Computed values

## sphalerite-structure GaN:Sc (29.2 at.% of cations), fully relaxed Ga34Sc14N48 supercell, one special quasi-random structure
LDA results
remark: not checked against measurements
energy above the wurtzite phase: 51.1 meV per formula unit

## Ca-doped Al0.67Sc0.33N in the planar-constrained layered hexagonal phase (18.8% cation substitution, compensating vacancies at 6.25% of N sites), fully relaxed Al23Sc16Ca9N45 supercell, one special quasi-random structure
HSE06 on r2SCAN+rVV10 geometries results
remark: not checked against measurements
energy above the wurtzite phase: 54.6 meV per formula unit

## zinc-blende-type AlN alloyed with Mg and Ta at cation fractions of 25% and 12.5%, respectively, fully relaxed Al30Mg12Ta6N48 supercell, one special quasi-random structure
r²SCAN results
remark: not checked against measurements
energy above the wurtzite phase: 91.5 meV per formula unit

## zinc blende AlN with compensating cation and N vacancies on 2.08% and 2.08% of their respective sites, fully relaxed Al47N47 supercell
LDA results
remark: not checked against measurements
energy above the wurtzite phase: 59.7 meV per formula unit

## zinc-blende GaN doped with 12.5% Zn on the cation sublattice and compensated by 4.17% vacancies on the N sublattice, fully relaxed Ga42Zn6N46 supercell, one special quasi-random structure
r²SCAN results
remark: not checked against measurements
energy above the wurtzite phase: 31.8 meV per formula unit

## rock-salt Zn0.67Mg0.33O doped with 16.7 at.% Be (cation basis), fully relaxed Zn24Mg16Be8O48 supercell, one special quasi-random structure
r2SCAN+rVV10 results
remark: this method missed its lab check
energy above the wurtzite phase: 113.9 meV per formula unit

## zinc-blende-type ZnO alloyed with Na and Al at cation fractions of 16.7% and 16.7%, respectively, fully relaxed Zn32Na8Al8O48 supercell, one special quasi-random structure
r²SCAN results
remark: not checked against measurements
energy above the wurtzite phase: 3.1 meV per formula unit

## zinc blende Al0.67Sc0.33N with Be on 18.8% of the cation sites and compensating vacancies on 6.25% of the N sites, stress-free, one quasi-random Al23Sc16Be9N45 cell
r²SCAN results
remark: not checked against measurements
energy above the wurtzite phase: 105.4 meV per formula unit

## sphalerite-structure GaN:Sc (4.17 at.% of cations), fully relaxed Ga46Sc2N48 supercell, one special quasi-random structure
PBEsol results
remark: not checked against measurements
energy above the wurtzite phase: 15.8 meV per formula unit

## layered hexagonal (held flat) AlN with B on 16.7% of the cation sites, with the dopants filling adjacent basal planes in turn, stress-free, Al40B8N48 cell
r2SCAN+rVV10 results
remark: not checked against measurements
energy above the wurtzite phase: 372.8 meV per formula unit

## sphalerite-structure Al0.83Sc0.17N:In (16.7 at.% of cations), fully relaxed Al32Sc8In8N48 supercell, one special quasi-random structure
HSE06 on r2SCAN+rVV10 geometries results
remark: not checked against measurements
energy above the wurtzite phase: 65.1 meV per formula unit

## layered hexagonal (held flat) GaN with B on 16.7% of the cation sites, stress-free, one quasi-random Ga40B8N48 cell
LDA results
remark: not checked against measurements
energy above the wurtzite phase: 415.5 meV per formula unit

## GaN with dual cation substitution by Zn (12.5%) and Hf (12.5%) in the layered-hexagonal (h-BN-type) phase, layers held planar, fully relaxed Ga36Zn6Hf6N48 supercell, one special quasi-random structure
LDA results
remark: not checked against measurements
energy above the wurtzite phase: 306.8 meV per formula unit

## zinc blende ZnO with Na on 25% of the cation sites and Ga on 25% of the cation sites, stress-free, one quasi-random Zn24Na12Ga12O48 cell
r2SCAN+rVV10 results
remark: not checked against measurements
energy above the wurtzite phase: 31.9 meV per formula unit

## zinc blende AlN with Ti on 4.17% of the cation sites and C on 4.17% of the anion sites, stress-free, one quasi-random Al46Ti2C2N46 cell
HSE06 on r2SCAN+rVV10 geometries results
remark: not checked against measurements
energy above the wurtzite phase: 54.5 meV per formula unit

## rs-Ga0.75Sc0.25N doped with 12.5% O (anion-site basis) and containing 4.17% compensating cation vacancies (cation-site basis), fully relaxed Ga34Sc12N42O6 supercell, one special quasi-random structure
HSE06 on r2SCAN+rVV10 geometries results
remark: the same calculation in r2SCAN+rVV10 missed its lab check
energy above the wurtzite phase: 453.1 meV per formula unit

## GaN with 6.25% cation-site B doping in the layered-hexagonal (h-BN-type) phase, layers held planar, fully relaxed Ga45B3N48 supercell, one special quasi-random structure
r²SCAN results
remark: not checked against measurements
energy above the wurtzite phase: 451.4 meV per formula unit

## Al0.75Sc0.25N with 4.17% cation-site B doping in the layered-hexagonal (h-BN-type) phase, layers held planar, fully relaxed Al34Sc12B2N48 supercell, one special quasi-random structure
PBEsol results
remark: not checked against measurements
energy above the wurtzite phase: 96.2 meV per formula unit

## rock-salt Al0.67Sc0.33N doped with 2.08 at.% Lu (cation basis), fully relaxed Al31Sc16LuN48 supercell, one special quasi-random structure
HSE06 on r2SCAN+rVV10 geometries results
remark: the same calculation in r2SCAN+rVV10 missed its lab check
energy above the wurtzite phase: 112.4 meV per formula unit

## zinc-blende-type GaN alloyed with Ca and Si at cation fractions of 12.5% and 12.5%, respectively, fully relaxed Ga36Ca6Si6N48 supercell, one special quasi-random structure
r²SCAN results
remark: not checked against measurements
energy above the wurtzite phase: -3.3 meV per formula unit

## Al0.83Sc0.17N with 2.08% cation-site Y doping in the layered-hexagonal (h-BN-type) phase, layers held planar, fully relaxed Al39Sc8YN48 supercell, one special quasi-random structure
HSE06 on r2SCAN+rVV10 geometries results
remark: not checked against measurements
energy above the wurtzite phase: 143.5 meV per formula unit

## layered hexagonal (held flat) GaN with Zn on 8.33% of the cation sites and Zr on 8.33% of the cation sites, stress-free, one quasi-random Ga40Zn4Zr4N48 cell
LDA results
remark: not checked against measurements
energy above the wurtzite phase: 355.1 meV per formula unit

## zinc blende AlN with Zn on 8.33% of the cation sites and Zr on 8.33% of the cation sites, stress-free, one quasi-random Al40Zn4Zr4N48 cell
r²SCAN results
remark: not checked against measurements
energy above the wurtzite phase: 39.6 meV per formula unit

## Ga0.75Sc0.25N with 8.33% cation-site La doping in the layered-hexagonal (h-BN-type) phase, layers held planar, fully relaxed Ga32Sc12La4N48 supercell, one special quasi-random structure
LDA results
remark: not checked against measurements
energy above the wurtzite phase: 235.7 meV per formula unit

## AlN with 8.33% cation-site Er doping in the layered-hexagonal (h-BN-type) phase, layers held planar, fully relaxed Al44Er4N48 supercell, one special quasi-random structure
PBEsol results
remark: not checked against measurements
energy above the wurtzite phase: 174.6 meV per formula unit

## zinc and titanium co-doped AlN, rocksalt phase, at 16.7% and 16.7% of the cation sites, respectively, fully relaxed Al32Zn8Ti8N48 supercell, one special quasi-random structure
LDA results
remark: the same calculation in r2SCAN+rVV10 missed its lab check
energy above the wurtzite phase: 156.4 meV per formula unit

## rock-salt Al0.83Sc0.17N doped with 12.5 at.% Gd (cation basis), fully relaxed Al34Sc8Gd6N48 supercell, one special quasi-random structure
HSE06 on r2SCAN+rVV10 geometries results
remark: the same calculation in r2SCAN+rVV10 missed its lab check
energy above the wurtzite phase: 269.5 meV per formula unit

## sphalerite-structure Al0.83Sc0.17N:Ga (16.7 at.% of cations), fully relaxed Al32Sc8Ga8N48 supercell, one special quasi-random structure
r²SCAN results
remark: not checked against measurements
energy above the wurtzite phase: 66.4 meV per formula unit

## layered hexagonal (held flat) GaN with Lu on 33.3% of the cation sites, stress-free, one quasi-random Ga32Lu16N48 cell
HSE06 on r2SCAN+rVV10 geometries results
remark: not checked against measurements
energy above the wurtzite phase: 246.5 meV per formula unit

## layered hexagonal (held flat) GaN with Gd on 8.33% of the cation sites, stress-free, one quasi-random Ga44Gd4N48 cell
HSE06 on r2SCAN+rVV10 geometries results
remark: not checked against measurements
energy above the wurtzite phase: 424.7 meV per formula unit

## rock salt AlN with Mg on 8.33% of the cation sites and O on 8.33% of the anion sites, stress-free, one quasi-random Al44Mg4N44O4 cell
r²SCAN results
remark: the same calculation in r2SCAN+rVV10 missed its lab check
energy above the wurtzite phase: 291.1 meV per formula unit

## rock salt Zn0.67Mg0.33O with uncompensated vacancies on 6.25% of the O sites, fully relaxed Zn32Mg16O45 supercell, one special quasi-random structure
r²SCAN results
remark: the same calculation in r2SCAN+rVV10 missed its lab check
energy above the wurtzite phase: 96.0 meV per formula unit